DFT results

HSE06 predicts that a B dopant on an Al site next to the Al vacancy in wurtzite AlN (charge 0, spin 3/2, about C1 symmetry, nucleus: Al with 4 N at 1.87 to 1.93 Å, 1.93 Å from the atom with the most spin) (remark: the isotropic part lacks core polarization) has a principal ²⁷Al hyperfine value (smallest in size) of -8.52 MHz, a principal ²⁷Al hyperfine value (middle in size) of -9.04 MHz and a principal ²⁷Al hyperfine value (largest in size) of -9.24 MHz. HSE06 predicts that a Mg dopant on an Al site next to a H interstitial in corundum (Al<sub>2</sub>O<sub>3</sub>) (charge +1, spin 1/2, about C1 symmetry, nucleus: Al with 6 O at 1.83 to 1.99 Å, 1.88 Å from the atom with the most spin) (remark: this charge is never the stable one; the isotropic part lacks core polarization) has a principal ²⁷Al hyperfine value (smallest in size) of -21.9 MHz, a principal ²⁷Al hyperfine value (middle in size) of -24.8 MHz and a principal ²⁷Al hyperfine value (largest in size) of -25.6 MHz.